First-principles data

Measurements on unstrained Ga2O3 (β, C2/m) find a smallest direct gap of 4.9 eV (ARPES). According to r²SCAN+D3(BJ)-ATM, β-Ga2O3 [C2/m] (+1% biaxial strain in the (001) plane) has a calculated smallest valence-to-conduction band gap at the same k-point of 2.896 eV. According to r2SCAN, CsNa2Bi [Fm-3m, cubic] has a calculated smallest valence-to-conduction band gap at the same k-point of 0.644 eV. At the PBEsol level, KLiCdSe2 [P3m1, trigonal] shows a calculated smallest valence-to-conduction band gap at the same k-point of 1.030 eV. At the r2SCAN level, Ga2Se2Te [I41md, tetragonal] (-0.5% uniaxial strain along [001]) shows a calculated smallest valence-to-conduction band gap at the same k-point of 2.215 eV.